{"compound": "a-GaZnO (Ga:Zn = 1:1)", "system": "Zn atom (bonded to 5 O; 3.63 Å from the defect) at an O vacancy (charge 0; the missing O was bonded to 1 Ga and 2 Zn; nearest metals Ga at 1.5 Å, Zn at 1.6 Å, Zn at 1.7 Å, Zn at 3.5 Å and Zn at 3.6 Å)", "method": "r²SCAN", "remark": "not checked against measurements; a learned potential made the glass; with the core hole its sign may differ", "initial-state Zn 1s binding-energy shift (relative to its element's mean in the defect-free film) [eV]": -0.27, "initial-state Zn 1s binding-energy shift (relative to the same atom without the defect) [eV]": -0.04}
{"compound": "a-InZnO (In:Zn = 1:5)", "system": "Zn atom (bonded to 4 O; 3.81 Å from the defect) at an O vacancy holding two H (charge +2; as one H on metal and a hydroxyl; the missing O was bonded to 2 In and 2 Zn; nearest metals Zn at 1.8 Å, In at 2.4 Å, In at 2.4 Å, Zn at 2.8 Å and Zn at 3.6 Å)", "method": "r²SCAN", "remark": "not checked against measurements; a learned potential made the glass; without the cell's charged background, about 0.2 eV higher per unit of positive charge; with the core hole its sign may differ", "initial-state Zn 1s binding-energy shift (relative to its element's mean in the defect-free film) [eV]": 0.12, "initial-state Zn 1s binding-energy shift (relative to the same atom without the defect) [eV]": 0.15}
{"compound": "a-InZnO (In:Zn = 1:3)", "system": "Zn atom (bonded to 4 O; 3.51 Å from the defect) at an O vacancy (charge +2; the missing O was bonded to 4 Zn; nearest metals Zn at 2.2 Å, Zn at 2.4 Å, Zn at 2.5 Å, Zn at 2.8 Å and Zn at 3.5 Å)", "method": "r²SCAN", "remark": "not checked against measurements; a learned potential made the glass; without the cell's charged background, about 0.2 eV higher per unit of positive charge; with the core hole its sign may differ", "initial-state Zn 1s binding-energy shift (relative to its element's mean in the defect-free film) [eV]": 0.18, "initial-state Zn 1s binding-energy shift (relative to the same atom without the defect) [eV]": 0.31}
{"compound": "a-GaZnO (Ga:Zn = 1:2)", "system": "Zn atom (bonded to 4 O; 3.40 Å from the defect) at interstitial H (charge -1; as H on metal; nearest metals Zn at 1.7 Å, Ga at 1.7 Å, Ga at 2.7 Å, Zn at 2.8 Å and Zn at 3.1 Å)", "method": "r²SCAN", "remark": "not checked against measurements; a learned potential made the glass; usually not the lowest form at this charge; without the cell's charged background, about 0.2 eV higher per unit of positive charge; with the core hole its sign may differ", "initial-state Zn 1s binding-energy shift (relative to its element's mean in the defect-free film) [eV]": -0.31, "initial-state Zn 1s binding-energy shift (relative to the same atom without the defect) [eV]": 0.05}
{"compound": "a-GaZnO (Ga:Zn = 1:5)", "system": "Zn atom (bonded to 4 O; 3.96 Å from the defect) at interstitial H (charge -1; as H on metal; nearest metals Zn at 1.7 Å, Zn at 1.7 Å, Zn at 2.2 Å, Zn at 2.8 Å and Zn at 3.4 Å)", "method": "r²SCAN", "remark": "not checked against measurements; a learned potential made the glass; usually not the lowest form at this charge; without the cell's charged background, about 0.2 eV higher per unit of positive charge; with the core hole its sign may differ", "initial-state Zn 1s binding-energy shift (relative to its element's mean in the defect-free film) [eV]": 0.07, "initial-state Zn 1s binding-energy shift (relative to the same atom without the defect) [eV]": -0.01}
{"compound": "amorphous 2:1:1 indium-gallium-zinc oxide", "system": "Zn atom (bonded to 4 O; 3.01 Å from the defect) at interstitial H (charge -1; as H on metal; nearest metals In at 1.8 Å, In at 1.9 Å, Zn at 2.7 Å, Zn at 3.0 Å and In at 3.2 Å)", "method": "r²SCAN", "remark": "not checked against measurements; a learned potential made the glass; usually not the lowest form at this charge; without the cell's charged background, about 0.2 eV higher per unit of positive charge; with the core hole its sign may differ", "initial-state Zn 1s binding-energy shift (relative to its element's mean in the defect-free film) [eV]": 0.23, "initial-state Zn 1s binding-energy shift (relative to the same atom without the defect) [eV]": 0.07}
{"compound": "a-InZnO (In:Zn = 1:2)", "system": "Zn atom (bonded to 4 O; 3.43 Å from the defect) at interstitial H (charge -1; as a hydroxyl; nearest metals Zn at 2.3 Å, In at 2.4 Å, Zn at 2.5 Å, Zn at 2.6 Å and In at 3.1 Å)", "method": "r²SCAN", "remark": "not checked against measurements; a learned potential made the glass; it may ionize in a larger cell; metals trap two of the electrons, and in HSE06 such forms are almost never as stable as charge +1; includes a lasting rearrangement of the glass; without the cell's charged background, about 0.2 eV higher per unit of positive charge; with the core hole its sign may differ", "initial-state Zn 1s binding-energy shift (relative to its element's mean in the defect-free film) [eV]": 0.19, "initial-state Zn 1s binding-energy shift (relative to the same atom without the defect) [eV]": 0.06}
{"compound": "a-GaZnO (Ga:Zn = 2:1)", "system": "Zn atom (bonded to 4 O; 3.89 Å from the defect) at an O vacancy holding one H (charge -1; as H on metal; the missing O was bonded to 2 Ga and 1 Zn; nearest metals Ga at 1.6 Å, Zn at 1.8 Å, Ga at 3.1 Å, Zn at 3.4 Å and Ga at 3.5 Å)", "method": "r²SCAN", "remark": "not checked against measurements; a learned potential made the glass; metals trap two of the electrons; without the cell's charged background, about 0.2 eV higher per unit of positive charge; with the core hole its sign may differ", "initial-state Zn 1s binding-energy shift (relative to its element's mean in the defect-free film) [eV]": -0.51, "initial-state Zn 1s binding-energy shift (relative to the same atom without the defect) [eV]": -0.13}
{"compound": "amorphous 3:1:2 indium-gallium-zinc oxide", "system": "Zn atom (bonded to 4 O; 3.84 Å from the defect) at an O vacancy holding two H (charge 0; as two H on metals; the missing O was bonded to 2 In, 1 Ga and 1 Zn; nearest metals In at 2.0 Å, In at 2.2 Å, Ga at 2.3 Å, Zn at 2.8 Å and Ga at 3.3 Å)", "method": "r²SCAN", "remark": "not checked against measurements; a learned potential made the glass; includes a lasting rearrangement of the glass; with the core hole its sign may differ", "initial-state Zn 1s binding-energy shift (relative to its element's mean in the defect-free film) [eV]": 0.53, "initial-state Zn 1s binding-energy shift (relative to the same atom without the defect) [eV]": -0.31}
{"compound": "a-InZnO (In:Zn = 1:1)", "system": "Zn atom (bonded to 4 O; 3.42 Å from the defect) at an O vacancy holding two H (charge 0; as two H on metals; the missing O was bonded to 3 In; nearest metals In at 1.9 Å, In at 2.3 Å, In at 2.4 Å, Zn at 3.2 Å and Zn at 3.3 Å)", "method": "r²SCAN", "remark": "not checked against measurements; a learned potential made the glass; includes a lasting rearrangement of the glass; with the core hole its sign may differ", "initial-state Zn 1s binding-energy shift (relative to its element's mean in the defect-free film) [eV]": -0.10, "initial-state Zn 1s binding-energy shift (relative to the same atom without the defect) [eV]": -0.23}
{"compound": "amorphous In-Ga-Zn oxide (In:Ga:Zn = 2:1:3)", "system": "Zn atom (bonded to 5 O; 3.32 Å from the defect) at two interstitial H from a split H2 (charge 0; as one H on metal and a hydroxyl; the metals nearest to either H are Zn at 1.7 Å, Zn at 1.8 Å, Zn at 2.2 Å, In at 2.6 Å and In at 2.8 Å)", "method": "r²SCAN", "remark": "not checked against measurements; a learned potential made the glass; with the core hole its sign may differ", "initial-state Zn 1s binding-energy shift (relative to its element's mean in the defect-free film) [eV]": -0.77, "initial-state Zn 1s binding-energy shift (relative to the same atom without the defect) [eV]": 0.06}
{"compound": "a-InGaZnO4 (low density, 4.75 g/cc)", "system": "Zn atom (bonded to 4 O; 3.68 Å from the defect) at an O vacancy (charge +2; the missing O was bonded to 2 Ga and 2 Zn; nearest metals Ga at 1.7 Å, Zn at 2.1 Å, Ga at 2.5 Å, Zn at 2.7 Å and Ga at 3.1 Å)", "method": "r²SCAN", "remark": "not checked against measurements; a learned potential made the glass; includes a lasting rearrangement of the glass; without the cell's charged background, about 0.2 eV higher per unit of positive charge; with the core hole its sign may differ", "initial-state Zn 1s binding-energy shift (relative to its element's mean in the defect-free film) [eV]": 0.56, "initial-state Zn 1s binding-energy shift (relative to the same atom without the defect) [eV]": 0.60}
{"compound": "amorphous 1:3:2 indium-gallium-zinc oxide", "system": "Zn atom (bonded to 5 O; to 4 O without the defect; 3.65 Å from the defect) at interstitial H (charge -1; as a hydroxyl; nearest metals Ga at 2.3 Å, Zn at 2.4 Å, Zn at 2.7 Å, In at 2.8 Å and Ga at 2.8 Å)", "method": "r²SCAN", "remark": "not checked against measurements; a learned potential made the glass; metals trap two of the electrons, and in HSE06 such forms are almost never as stable as charge +1; includes a lasting rearrangement of the glass; without the cell's charged background, about 0.2 eV higher per unit of positive charge; with the core hole its sign may differ", "initial-state Zn 1s binding-energy shift (relative to its element's mean in the defect-free film) [eV]": -0.09, "initial-state Zn 1s binding-energy shift (relative to the same atom without the defect) [eV]": 0.29}
{"compound": "a-InZnO (In:Zn = 5:1)", "system": "Zn atom (bonded to 3 O; to 4 O without the defect; 2.40 Å from the defect) at interstitial H (charge -1; as a hydroxyl; nearest metals Zn at 2.4 Å, In at 2.6 Å, In at 2.6 Å, In at 2.7 Å and In at 2.9 Å)", "method": "r²SCAN", "remark": "not checked against measurements; a learned potential made the glass; metals trap two of the electrons, and in HSE06 such forms are almost never as stable as charge +1; includes a lasting rearrangement of the glass; without the cell's charged background, about 0.2 eV higher per unit of positive charge; with the core hole its sign may differ", "initial-state Zn 1s binding-energy shift (relative to its element's mean in the defect-free film) [eV]": 0.72, "initial-state Zn 1s binding-energy shift (relative to the same atom without the defect) [eV]": 0.69}
{"compound": "amorphous In-Zn oxide (In:Zn = 2:1)", "system": "Zn atom (bonded to 4 O; 2.94 Å from the defect) at an O vacancy with one H 3.8 Å away (charge -1; as H on metal; the missing O was bonded to 3 In and 1 Zn; the metals nearest to the vacant site are Zn at 1.8 Å, In at 1.8 Å, In at 2.2 Å, Zn at 2.9 Å and In at 3.2 Å)", "method": "r²SCAN", "remark": "not checked against measurements; a learned potential made the glass; it may ionize in a larger cell; metals trap two of the electrons, and in HSE06 such forms are almost never as stable as charge +1; without the cell's charged background, about 0.2 eV higher per unit of positive charge; with the core hole its sign may differ", "initial-state Zn 1s binding-energy shift (relative to its element's mean in the defect-free film) [eV]": -0.61, "initial-state Zn 1s binding-energy shift (relative to the same atom without the defect) [eV]": -0.47}
{"compound": "amorphous In-Ga-Zn oxide (In:Ga:Zn = 5:1:6)", "system": "Zn atom (bonded to 4 O; 3.08 Å from the defect) at an O vacancy holding two H (charge +2; as one H on metal and a hydroxyl; the missing O was bonded to 1 In and 2 Zn; nearest metals Zn at 1.9 Å, Zn at 2.0 Å, In at 2.2 Å, Zn at 2.7 Å and Zn at 3.1 Å)", "method": "r²SCAN", "remark": "not checked against measurements; a learned potential made the glass; without the cell's charged background, about 0.2 eV higher per unit of positive charge; with the core hole its sign may differ", "initial-state Zn 1s binding-energy shift (relative to its element's mean in the defect-free film) [eV]": 0.10, "initial-state Zn 1s binding-energy shift (relative to the same atom without the defect) [eV]": -0.17}
{"compound": "amorphous 3:2:1 indium-gallium-zinc oxide", "system": "Zn atom (bonded to 4 O; 3.64 Å from the defect) at interstitial H (charge +1; as a hydroxyl; nearest metals In at 2.6 Å, In at 2.7 Å, In at 2.7 Å, Ga at 2.8 Å and In at 3.0 Å)", "method": "r²SCAN", "remark": "not checked against measurements; a learned potential made the glass; without the cell's charged background, about 0.2 eV higher per unit of positive charge; with the core hole its sign may differ", "initial-state Zn 1s binding-energy shift (relative to its element's mean in the defect-free film) [eV]": 0.60, "initial-state Zn 1s binding-energy shift (relative to the same atom without the defect) [eV]": 0.25}
{"compound": "amorphous 1:3:6 indium-gallium-zinc oxide", "system": "Zn atom (bonded to 4 O; 3.37 Å from the defect) at an O vacancy holding one H (charge +1; as H on metal; the missing O was bonded to 1 Ga and 2 Zn; nearest metals Zn at 1.8 Å, Ga at 1.8 Å, Ga at 2.8 Å, Zn at 2.9 Å and Zn at 3.4 Å)", "method": "r²SCAN", "remark": "not checked against measurements; a learned potential made the glass; without the cell's charged background, about 0.2 eV higher per unit of positive charge; with the core hole its sign may differ", "initial-state Zn 1s binding-energy shift (relative to its element's mean in the defect-free film) [eV]": 0.44, "initial-state Zn 1s binding-energy shift (relative to the same atom without the defect) [eV]": 0.08}
{"compound": "amorphous In-Ga-Zn oxide (In:Ga:Zn = 1:1:4)", "system": "Zn atom (bonded to 4 O; 3.40 Å from the defect) at an O vacancy holding one H (charge +1; as H on metal; the missing O was bonded to 1 Ga and 2 Zn; nearest metals Ga at 1.8 Å, Zn at 2.1 Å, Zn at 2.8 Å, Zn at 3.2 Å and Zn at 3.3 Å)", "method": "r²SCAN", "remark": "not checked against measurements; a learned potential made the glass; without the cell's charged background, about 0.2 eV higher per unit of positive charge; with the core hole its sign may differ", "initial-state Zn 1s binding-energy shift (relative to its element's mean in the defect-free film) [eV]": 0.06, "initial-state Zn 1s binding-energy shift (relative to the same atom without the defect) [eV]": 0.08}